{"compound": "orthorhombic SiS₂", "system": "+2.4% equibiaxial strain in (001)", "method": "PBE+D2", "hole conductivity effective mass (directional harmonic mean) [m_e]": 1.714}
{"compound": "rutile TiO₂", "space_group": "P4₂/mnm, #136", "system": "+3.6% shear deformation between [110] and [001]", "expt.": "unstrained TiO2 (anatase, I41/amd): hole mass 0.8 m_e (298 K)", "method": "vdW-DF", "hole conductivity effective mass (directional harmonic mean) [m_e]": 3.275, "E(ε) − E(0) [meV per atom]": 4.977, "shear stress τ [GPa]": 4.053}
{"compound": "calcite-type ZnCO₃", "system": "at 15 GPa", "method": "GGA-PBEsol", "hole conductivity effective mass (directional harmonic mean) [m_e]": 1.579}
{"compound": "rock-salt RbBr", "method": "PBE+D3(BJ)", "hole conductivity effective mass (directional harmonic mean) [m_e]": 1.387}
{"compound": "cadmium mercury zinc telluride CdHgZnTe₃", "space_group": "Imm2, #44", "system": "+3% equibiaxial strain in (001)", "method": "r²SCAN", "hole conductivity effective mass (directional harmonic mean) [m_e]": 0.153, "E(ε) − E(0) [meV per atom]": 7.769, "average in-plane stress (σ_xx + σ_yy)/2 (tensile > 0) [GPa]": 1.249}
{"compound": "hafnium zirconium oxide HfZr₂O₆", "space_group": "Immm, #71", "system": "at 4.5 GPa", "method": "GGA-PBEsol", "remark": "doubtful", "hole conductivity effective mass (directional harmonic mean) [m_e]": 0.697}
{"compound": "ZnGeO₃", "space_group": "C2/c, #15", "system": "+2.4% [001] uniaxial strain", "method": "PBE+D3(BJ)", "remark": "doubtful", "hole conductivity effective mass (directional harmonic mean) [m_e]": 5.153}
{"compound": "HfGe₃O₈", "space_group": "C2/m, #12", "system": "keeping the TiGe₃O₈ lattice", "method": "GGA-PBEsol", "hole conductivity effective mass (directional harmonic mean) [m_e]": 1.430}
{"compound": "ordered Hf₀.₅Zr₀.₅O₂", "space_group": "Pc, #7", "system": "+2.4% [010] uniaxial strain", "method": "GGA-PBE", "hole conductivity effective mass (directional harmonic mean) [m_e]": 2.198, "E(ε) − E(0) [meV per atom]": 4.717, "σ_uniaxial (tensile > 0) [GPa]": 5.518}
{"compound": "B8 MgTe", "method": "r²SCAN", "hole conductivity effective mass (directional harmonic mean) [m_e]": 0.336}
{"compound": "ordered MgGe₀.₅Si₀.₅N₂", "space_group": "Pc, #7", "system": "+1.5% [010] uniaxial strain", "method": "GGA-PBE", "hole conductivity effective mass (directional harmonic mean) [m_e]": 1.701, "E(ε) − E(0) [meV per atom]": 1.764, "σ_uniaxial (tensile > 0) [GPa]": 3.392}
{"compound": "Sr₂GeMnO₆", "space_group": "P3̄m1, #164", "system": "at 1.5 GPa", "method": "GGA-PBEsol", "remark": "not the ground state; doubtful", "hole conductivity effective mass (directional harmonic mean) [m_e]": 2.709}
{"compound": "WMoS2Se2", "space_group": "Pm", "system": "+3% biaxial strain in the (001) plane", "method": "rev-vdW-DF2", "hole conductivity effective mass (directional harmonic mean) [m_e]": 0.697, "E(ε) − E(0) [meV per atom]": 24.43, "average in-plane stress (σ_xx + σ_yy)/2 (tensile > 0) [GPa]": 6.652}
{"compound": "yttrium aluminum oxide YAlO₃", "space_group": "R3̄, #148", "method": "mBJ", "remark": "doubtful", "hole conductivity effective mass (directional harmonic mean) [m_e]": 1.944}
{"compound": "ordered ZnGeAs₀.₅P₁.₅", "space_group": "C2, #5", "system": "at 3 GPa", "method": "SCAN", "hole conductivity effective mass (directional harmonic mean) [m_e]": 0.212}
{"compound": "ordered Sn₀.₅GeSi₁.₅N₄", "space_group": "C2, #5", "method": "GGA-PBE", "remark": "doubtful", "hole conductivity effective mass (directional harmonic mean) [m_e]": 1.419}